crystal; method; remark; forward reaction barrier relative to the local minimum directly before the TS [eV]; Ea,rev from the local minimum directly following the TS [eV]
dissociation of adsorbed CH3N into adsorbed CH3 and N on Rh(111); non-spin-polarized r2SCAN+rVV10//rev-vdW-DF2 in VASP; "the same calculation in rev-vdW-DF2 missed its lab check; these minima needn't be the lowest"; 1.515; 1.172
dissociation of adsorbed NHNH into adsorbed NHN and H on Ru(10-15); non-spin-polarized r2SCAN+rVV10//rev-vdW-DF2; "the same calculation in rev-vdW-DF2 missed its lab check; these minima needn't be the lowest"; 1.038; 0.796
the reaction cyclo[C(CHCH)CHCHCHCHCH]* → cyclo[C(CCH)CHCHCHCHCH]* + H* on Mo(110); non-spin-polarized r2SCAN+rVV10//rev-vdW-DF2; "the same calculation in rev-vdW-DF2 missed its lab check; these minima needn't be the lowest"; 0.243; 1.222
the reaction SiH2* → SiH* + H* on Ir(211); non-spin-polarized r2SCAN+rVV10//rev-vdW-DF2; "the same calculation in rev-vdW-DF2 missed its lab check; these minima needn't be the lowest"; 0.046; 1.528